With RPBE//rev-vdW-DF2, we obtain for the reaction CH2NH2* → CH2* + NH2* on Al/Cu-terminated η2-CuAl(001) (axes b < c < a) (remark: not checked against measurements) a ΔE_rxn (species adsorbed separately) of -0.39 eV. With rev-vdW-DF2, we obtain for I atom transfer from adsorbed SiI2N(CH3)2 to the Si-terminated Mo5Si3(110) surface, leaving SiIN(CH3)2* a stretched Si-I bond length in the TS geometry (bond breaking) of 3.03 Å, a magnitude of the TS imaginary frequency with the slab atoms held fixed of 44 cm⁻¹, a total net Bader charge of the adsorbed species in the TS geometry of -0.34 e and a ΔZPE‡ (forward) of -0.02 eV. Calculations on a single Mo atom adsorbed on a pseudomorphic Rh bilayer on Cu(111) with r2SCAN+rVV10 (remark: the adatom is metastable, as it's lower once it enters or rearranges the surface; the adatom is partly embedded, or the surface buckles under it; probably depends on the cell's size; the slab's magnetism may be an artefact; the added element's arrangement is assumed) yield a minimum adatom–Rh distance in the ground-state adsorption geometry of 2.39 Å, an elevation above the unadsorbed surface's outermost atom at the energetically lowest site of 0.89 Å, a net atomic charge from Bader analysis at the most stable site of 0.88 e and an adatom spin moment magnitude (Hirshfeld) at the preferred adsorption site of 0.63 μ_B. With r2SCAN with a full core hole, we obtain for an O atom (neighbours Zn at 1.96 Å (which has 4 O), Zn at 1.98 Å (4 O), Zn at 1.99 Å (4 O), In at 2.09 Å (5 O)) in In-Zn-O in the amorphous phase (In:Zn at. ratio 1:2) (melt-quench model no. 4, without defects, 1 eV smearing, energy calibration from the experimental ZnO peak position) (remark: such values missed their lab check; a learned potential made the glass) a X-ray absorption onset E_onset at the O K edge (0.25 Mb criterion) of 532.01 eV, an O K-edge XAS intensity-weighted average energy (IWAE, 528–548 eV) of 538.65 eV, an O K-edge XAS peak position (1st of 3 peaks) of 535.1 eV, an E_peak (O K-edge XAS, 2nd of 3 peaks) of 537.7 eV and a hν at O K-edge XAS peak 3 of 3 of 540.0 eV. With r2SCAN+rVV10, we obtain for an antiparallel bilayer of GaSe-type AlSe on PtSe2 with its upper layer shifted 7/12 of the cell's long diagonal from AbC CbbC stacking (sites lettered bottom to top, anions in capitals, strained to a common lattice, AbC AccA at 1/3) (remark: not checked against measurements) an energy relative to AbC AccA stacking of 6.63 meV per unit cell, an interlayer spacing d (between the facing atomic planes) of 3.300 Å and a potential step (top vacuum minus bottom vacuum) of 162.1 mV. With PW6B95-D3(BJ)//ωB97X-D3(BJ), we obtain for the gas-phase protolysis Sn(CH3)F3 + HF → SnF4 + CH4 (remark: the same calculation in ωB97M-V missed its lab check on activation energies) an enthalpy barrier at 298 K with respect to the free reactants on the singlet potential energy surface of 120.5 kJ/mol. With optB86b-vdW on r2SCAN geometries, we obtain for Pt diffusion by exchange with a vacancy in hexagonal WC (tungsten monocarbide) (P-6m2, hexagonal) (substitutional on the W site, paired with V_W) (remark: not checked against measurements) a solute–vacancy binding enthalpy at 0 K (positive when the pair is bound) of 0.94 eV. With PBEsol on HSE06 geometries, we obtain for K on Ga's site in beta-Ga2O3 (C2/m) (charge +1, spin 3/2, on the Ga site with 4 O at a mean 1.84 Å, about C1 symmetry, nucleus: O with 3 Ga at 1.86 to 1.99 Å, 5.31 Å from the atom with the most spin) (remark: a lower, rearranged state exists) an a_iso(¹⁷O) of -9.14 MHz, a ¹⁷O anisotropic HFCC A_aniso (A∥ = A_iso + 2A_aniso) of -17.6 MHz, a ¹⁷O quadrupole coupling constant of 2.51 MHz and a site spin magnetisation (Voronoi-cell integration) of 0.334 electrons. With r2SCAN+rVV10 with PBEsol's Born charges and ε∞, we obtain for anatase TiO2 co-doped with 2 La and 1 W on Ti sites per 16 formula units (lowest-energy configuration found, relaxed to zero stress, space group P1, parent anatase axes with a ≤ b, single domain at 0 K and constant strain) (remark: this method missed its lab check; the cell is polar, so this may be a frozen ferroelectric's response) a lowest principal static k-value of 23.4, an intermediate principal static dielectric constant of 43.2 and a static dielectric constant κ along the highest-permittivity principal axis of 54.1. With rev-vdW-DF2, we obtain for single Re atom on unsupported 1H-phase TaS2 monolayer with one substitutional O at an upper-face S site (transition-state structure for through-plane migration across the sheet) a deformation energy, E_def, of the 2D sheet of 5.17 eV. Calculations on aqueous Si-N scission with H2F3⁻ as the etching species (Si(CH3)2(NH2)-NHSiH3 cluster for SiCN) (extra explicit waters: 3, etchant: 1 M, mechanism: associative, path: alternative to the lowest found) with ωB97M-V/C-PCM//B3LYP-D4 (remark: this method missed its lab check; ωB97M-V's Si-N barriers are far below those from measured etch rates) yield a ΔG‡ at 25 °C (maximum rise in G from the reactants or any prior minimum) of 68.3 kJ/mol. With r2SCAN with half a core hole, we obtain for an O atom (neighbours Ga at 1.87 Å (which has 4 O), Zn at 1.99 Å (4 O), Zn at 2.12 Å (4 O), Zn at 2.16 Å (4 O)) in Ga-Zn-O in the amorphous phase (Ga:Zn at. ratio 1:2) (melt-quench model no. 1, without defects, 1 eV smearing, energy calibration from the experimental ZnO peak position) (remark: not checked against measurements; a learned potential made the glass) a maximum cross-section σ_max of the 1st of 2 O K-edge absorption peaks of 1.48 Mb and an O K-edge absorption cross section at the 2nd of 2 peaks of 0.58 Mb. With r²SCAN, we obtain for a Ga atom (bonded to 4 O and 1 H; to 5 O without the defect; 1.83 Å from the defect) at an O vacancy holding one H (charge +1; as H on metal; the missing O was bonded to 3 Ga; nearest metals Ga at 1.8 Å, Ga at 1.9 Å, Ga at 2.9 Å, Ga at 3.5 Å and Zn at 3.5 Å) in amorphous Ga-Zn oxide (Ga:Zn = 2:1) (remark: such values missed their lab check; a learned potential made the glass) a NQCC C_Q for Ga-71 of 30.3 MHz and a ηQ of 0.78. Calculations on an O atom (neighbours Ga at 1.82 Å (which has 4 O), Zn at 1.93 Å (3 O), In at 2.11 Å (6 O)) in amorphous multicomponent oxide with In, Ga and Zn cations in a mole ratio of 1:4:1 (melt-quench model no. 4, without defects, 1 eV smearing, energy calibration from the experimental ZnO peak position) with LAK with a full core hole on r2SCAN geometries (remark: such values missed their lab check; a learned potential made the glass) yield a X-ray absorption onset E_onset at the O K edge (0.25 Mb criterion) of 532.09 eV, an O K-edge XAS intensity-weighted average energy (IWAE, 528–548 eV) of 538.27 eV, an O K-edge XAS peak position (1st of 3 peaks) of 534.6 eV, an E_peak (O K-edge XAS, 2nd of 3 peaks) of 539.7 eV and a hν at O K-edge XAS peak 3 of 3 of 543.9 eV. Calculations on an N atom (bonded to N and O) of intact adsorbed N2O on amorphous HfO2 surface at a coverage of 6.7 F atoms per nm² (at a coverage of 0.84/nm²) with HSE06 ΔSCF on r2SCAN+rVV10 geometries (remark: its lab check passed, but had no case like this; one small patch, and a learned potential made the glass; the surface is metastable, as it has a lower form; less sure, as electrons probably drifted into a level that the hole pulls down) yield a N 1s core-level binding energy (CLBE, from the surface's pre-adsorption vacuum level, aligned to one measured peak) of 412.36 eV. With GGA-PBEsol, we obtain for the band of the bend of OH bonded to two Al (the 2nd highest in wavenumber of 3 such; 2 modes per cell) at the reacting site before the step O-H* + SiPh(OMe)3 → O-SiPh(OMe)2* + MeOH on hydroxylated α-Al2O3(0001) surface with 15.3 bridging OH groups per nm² (1.4 nm² surface cell) (remark: not checked against measurements; less sure, as it couples to atoms that were held; rough, from few k-points) an IR intensity per cell summed over both in-plane directions of 320 km/mol. Calculations on a Ga atom (bonded to 4 O; 3.41 Å from the defect) at interstitial H (charge -1; as H on metal; nearest metals In at 1.9 Å, In at 1.9 Å, In at 2.8 Å, Ga at 3.0 Å and Ga at 3.1 Å) in amorphous multicomponent oxide with In, Ga and Zn cations in a mole ratio of 2:3:1 with r²SCAN (remark: such values missed their lab check; a learned potential made the glass; usually not the lowest form at this charge; includes a lasting rearrangement of the glass) yield a NQCC C_Q for Ga-71 of -18.2 MHz and a ηQ of 0.77. Calculations on an Au_Si-B_Si pair in diamond cubic elemental silicon (Fd-3m, cubic) (μ_tot(q = +1) = 1 μB, μ_tot(q = 0) = 2 μB) with DD-r2SCAN (remark: the spin is unsure; from an extrapolated curve; such barriers missed their lab check, and real ones can be far lower) yield a classical electron-capture energy barrier from the crossing of the configuration-coordinate curves, initial charge +1 of 2.23 eV and a hole capture barrier Eb (classical, CCD, initial charge state q = 0) of 0.10 eV. Calculations on the reactant complex of the gas-phase protolysis Rh(Me-amd)(CO)2 + HBr → RhBr(CO)2 + HMe-amd (singlet; HMe-amd: N,N'-dimethylacetamidine, Me-amd: N,N'-dimethylacetamidinate) with r2SCAN-D4//ωB97X-D3(BJ) (remark: not checked against measurements) yield a H(298 K) − ΣH(free reactants, 298 K) of -45.0 kJ/mol. With G0W0@ωB97X-D3(BJ)//ωB97X-D3(BJ), we obtain for gaseous MgHCl (name: chlorohydridomagnesium) an EB of occupied level 1 (numbered from the HOMO, degenerate levels grouped) of 11.0 eV. Calculations on the point defect Au_Zr in monoclinic zirconium(IV) oxide (P2_1/c, monoclinic) (μ_tot(q = 0) = 1 μB, μ_tot(q = -1) = 0 μB) with DD-r2SCAN (remark: one charge is never the lowest (negative U)) yield a (-1/0) CTL above the VBM of 1.53 eV and a (-1/0) CTL below the CBM of 4.48 eV. Calculations on an In atom (bonded to 4 O; to 5 O without the defect; 2.14 Å from the defect) at an O vacancy (charge +2; the missing O was bonded to 4 In; nearest metals In at 2.1 Å, In at 2.4 Å, In at 2.4 Å, In at 2.7 Å and In at 3.6 Å) in amorphous multicomponent oxide with In, Ga and Zn cations in a mole ratio of 10:1:1 with LAK on r2SCAN geometries (remark: such values missed their lab check, which had only other elements; a learned potential made the glass) yield a ¹¹⁵In quadrupole coupling C_Q (eQV_zz/h) of 353 MHz. With HSE06 on r2SCAN geometries, we obtain for an O atom (bonded to 4 In; 3.71 Å from the defect) at an O vacancy (charge +2; the missing O was bonded to 2 In and 1 Ga; nearest metals Ga at 1.9 Å, In at 2.5 Å, In at 2.8 Å, In at 3.2 Å and In at 3.6 Å) in In-Ga-O in the amorphous phase (In:Ga at. ratio 2:1) (remark: such values missed their lab check; a learned potential made the glass; includes a lasting rearrangement of the glass) an oxygen-17 quadrupolar coupling C_Q of 2.42 MHz. With DD-PBE0 on HSE06 geometries, we obtain for the point defect Re_Ti in tetragonal strontium titanium trioxide (I4/mcm, tetragonal) (charge 0, spin 3/2, about C4h symmetry, nucleus: Ti with 6 O at 1.93 to 1.96 Å, 3.92 Å from the atom with the most spin, mean of 6 alike) (remark: some of the distortion may be the host's own) a site spin magnetisation (Voronoi-cell integration) of 0.052 electrons. With ωB97X-D3(BJ), we obtain for the gas-phase protonolysis TS for WCl4F2 + HF → WCl3F3 + HCl (on the singlet surface) a length of the forming H–Cl bond of 1.46 Å and a MBO(H···Cl) for the bond being formed of 0.60. Calculations on the reaction [CH3][N]1[Si]2[N]([CH3])[C]12[CH3]* → cyclo[C(CH3)N(CH3)SiN(CH3)]* on Ni/Si-terminated NiSi(010) (axes b < a < c) with harmonic transition-state theory on RPBE//rev-vdW-DF2 (remark: further bonds break past the saddle) yield a log10 k_fwd (s⁻¹) at 200 °C of 0.9, a log10 k_fwd (s⁻¹) at 300 °C of 2.5, a log10 k_fwd (s⁻¹) at 400 °C of 3.6 and a decadic logarithm of the backward rate coefficient in s⁻¹ at 300 °C of 13.1. With r²SCAN, we obtain for Sb-substituted rutile GeO2 (P42/mnm) ([Sb] = 2.2×10²¹ cm⁻³, 6.25% of Ge sites) (periodic array of neutral dopants, at the undoped r2SCAN lattice, site symmetry mmm) (remark: not checked against measurements) an average Sb nearest-neighbor distance of 1.966 Å, a shortest Sb nearest-neighbor distance of 1.963 Å, a maximum Sb–ligand bond length of 1.971 Å, a Sb off-center displacement of 0.00 Å and a ⟨dNN⟩ of the replaced atom in the pure host of 1.888 Å. With HISS, we obtain for a Si vacancy with added H near the interface of Si3N4 on Si(001) (1.2 Å from interface 1 on the Si side) (remark: one site in one model; a metastable level in HSE06; the passivant doesn't stay bonded at the defect; includes a wider rearrangement of the stack; its rebonding leaves an atom further out short of a bond; its depth differs with its charge; the same calculation in HSE06 missed its lab check) a +1/0 CTL with respect to the VBM of Si of 0.37 eV. With HSE06 ΔSCF on r2SCAN+rVV10 geometries, we obtain for a C atom (in a molecule with no bond to the surface; bonded to 2 H and 2 C; one of 2 alike) of intact adsorbed BuOH on β-Si3N4(0001) (6.0 NH2/nm², 6.0 NH/nm²) (at a coverage of 0.67/nm²) (remark: its lab check passed, but had no case like this) a C 1s core-level binding energy (CLBE, from the surface's pre-adsorption vacuum level, aligned to one measured peak) of 289.25 eV. Calculations on the reactant complex of the gas-phase protolysis Rh(C2H4)2Cp + HBr → Rh(C2H4)2Br + CpH (total electron spin 0) with PBE0-D3(BJ)//ωB97X-D3(BJ) (remark: not checked against measurements) yield a H(298 K) − ΣH(free reactants, 298 K) of -32.9 kJ/mol. Calculations on HF(aq) with H3O⁺(aq) cleaving the Si-Si bond of SiF2-Si on an edge of a ten-atom silicon cluster capped with H modelling a (100) surface (3 extra explicit H2O, [preassociated etchant] = 1 M, associative alternative to the lowest-energy path found) with LC-ωPBE-D3(BJ)/SMD//B3LYP-D4 (remark: this method missed its lab check) yield a ΔG‡ at 25 °C (maximum rise in G from the reactants or any prior minimum) of 117.3 kJ/mol. Calculations on the vapor-phase protolysis SiF2(CH3)(N(CH3)2) + HF -> SiF3N(CH3)2 + CH4 with ωB97M-V//ωB97X-D3(BJ) (remark: this method missed its lab check on activation energies) yield an enthalpy barrier at 298 K with respect to the free reactants on the singlet potential energy surface of 124.9 kJ/mol.